formula  system  functional  remark  result
free-standing (100) slab of tetragonal (P42/nmc) ZrO$_2$ with 8 cation layers  hkl in the 3.6 × 3.6 × 5.2 Å cell setting, 1 NH$_3$/37 Å² adsorbed on each face  LDA on r2SCAN+rVV10 geometries  not checked against measurements; it may have no barrier to the lower form; sensitive to the arrangement of H; only metastable  vacuum-level difference ΔE$_{vac}$ between the two sides (absolute value) 0.01 eV
a free-standing (-111) film of 5 cation layers cut from monoclinic (P21/c) Hf0.5Zr0.5O2  Hf and Zr in alternate planes, with 4 × (O replaced by 2 F) on each face per 44 Å² cell  r2SCAN+rVV10  not checked against measurements  vacuum-level difference ΔE$_{vac}$ between the two sides (absolute value) 0.03 eV; IE shift vs. bare film (from bulk E$_v$, avg. of both faces) 2.38 eV
unsupported (010) thin film of brookite-phase TiO$_2$ with 6 cation layers  hkl in the 9.2 × 5.4 × 5.1 Å cell setting, 2 H$_2$O/47 Å² adsorbed on each face  r2SCAN on r2SCAN+rVV10 geometries  not checked against measurements; sensitive to the arrangement of H  vacuum-level difference ΔE$_{vac}$ between the two sides (absolute value) 0.00 eV
unsupported 5-cation-layer HfO$_2$ (111) slab cleaved from the cubic Fm-3m phase  after adsorption of 1 HF per 44 Å² on each of the two surfaces  LDA on r2SCAN+rVV10 geometries  not checked against measurements; the film left that phase as it relaxed, and what it became depends on the search; sensitive to the arrangement of H  vacuum-level difference ΔE$_{vac}$ between the two sides (absolute value) 0.00 eV